Computed values

hexagonal NbZrCGe (P-6m2, #187) was studied in DFT-PBEsol, where its lowest optical phonon at the zone centre (negative if imaginary) equals 91.68 cm⁻¹, its resistivity from phonons at 300 K (in the basal plane) equals 36.62 μΩ cm, its resistivity from phonons at 300 K (along c) equals 69.99 μΩ cm, its electron-phonon coupling constant λ equals 0.681 and its electrons' mean free path at 300 K equals 3.614 nm. rhombohedral Ca2HgO3 (R-3m, #166) was studied in DFT (r2SCAN), where its lowest optical phonon at the zone centre (negative if imaginary) equals 93.91 cm⁻¹, its mean lattice thermal conductivity at 300 K equals 10.23 W/(m K), its lattice thermal conductivity across the c axis at 300 K equals 9.960 W/(m K), its lattice thermal conductivity along the c axis at 300 K equals 10.77 W/(m K) and its mean lattice thermal conductivity at 300 K with a single isotope of each element equals 10.39 W/(m K). Within DFT (r2SCAN), HfTiZnIn (P4mm) (+2.4% biaxial strain in the (001) plane) is found to have a lowest optical phonon at the zone centre (negative if imaginary) of 99.30 cm⁻¹. Within hybrid DFT (HSE06), L12 trinickel aluminide (biaxially strained by +3.6% in the (110) plane, cell otherwise fixed) is found to have a lowest optical phonon at the zone centre (negative if imaginary) of 185.4 cm⁻¹. Within DFT-PBEsol, tetragonal SrScAg5 (I-4m2, #119) is found to have a lowest optical phonon at the zone centre (negative if imaginary) of 59.84 cm⁻¹. Within DFT (r2SCAN), tetragonal silver aluminum disulfide (P-4m2, #115) is found to have a lowest optical phonon at the zone centre (negative if imaginary) of 63.87 cm⁻¹. Within DFT (r2SCAN), trigonal GeSi6C (P3m1, #156) (+0.5% isotropic strain within the (0001) plane) is found to have a lowest optical phonon at the zone centre (negative if imaginary) of 73.34 cm⁻¹. GaAlNP (Cc) was studied in DFT-PBEsol, where its lowest optical phonon at the zone centre (negative if imaginary) equals 138.3 cm⁻¹, its mean electronic relative permittivity equals 8.366 and its long-wavelength refractive index (mean over directions) equals 2.892. Al3BN2P2 (P-4m2) was studied in DFT-PBEsol, where its lowest optical phonon at the zone centre (negative if imaginary) equals 155.2 cm⁻¹, its mean lattice thermal conductivity at 300 K equals 87.99 W/(m K), its lattice thermal conductivity across the c axis at 300 K equals 101.6 W/(m K), its lattice thermal conductivity along the c axis at 300 K equals 60.79 W/(m K) and its mean lattice thermal conductivity at 300 K with a single isotope of each element equals 88.84 W/(m K). Within PET-OMat-S+D3(BJ) (machine-learned potential), orthorhombic SBr (Aea2, #41) (under 4 GPa pressure) is found to have a lowest optical phonon at the zone centre (negative if imaginary) of 37.89 cm⁻¹. Within DFT-PBEsol, γ′-TiCo3 (-1.2% isotropic strain within the (110) plane) (remark: doubtful: the cells may be in different spin or electronic states, so their differences needn't come from the stated change) is found to have a lowest optical phonon at the zone centre (negative if imaginary) of 204.8 cm⁻¹. Within DFT-PBEsol, orthorhombic CaZr2SO8 (Cmmm, #65) is found to have a lowest optical phonon at the zone centre (negative if imaginary) of 30.39 cm⁻¹, a mean electronic relative permittivity of 4.710 and a long-wavelength refractive index (mean over directions) of 2.170. Within PET-OMAD-S (machine-learned potential), HfSH2 (R3m) (on the lattice of HfSeH2) is found to have a lowest optical phonon at the zone centre (negative if imaginary) of 246.7 cm⁻¹. tetragonal In5P4Sb (I-4, #82) was studied in DFT (r2SCAN), where its lowest optical phonon at the zone centre (negative if imaginary) equals 64.06 cm⁻¹, its mean lattice thermal conductivity at 300 K equals 19.60 W/(m K), its lattice thermal conductivity across the c axis at 300 K equals 20.07 W/(m K), its lattice thermal conductivity along the c axis at 300 K equals 18.68 W/(m K) and its mean lattice thermal conductivity at 300 K with a single isotope of each element equals 19.73 W/(m K). Within DFT (r2SCAN), tetragonal InPb (P4/mmm, #123) (in the InSn lattice) is found to have a lowest optical phonon at the zone centre (negative if imaginary) of 29.16 cm⁻¹. Within EAM (force field), TiAl3 (Pm-3m) (at 12 GPa) is found to have a lowest optical phonon at the zone centre (negative if imaginary) of 202.5 cm⁻¹.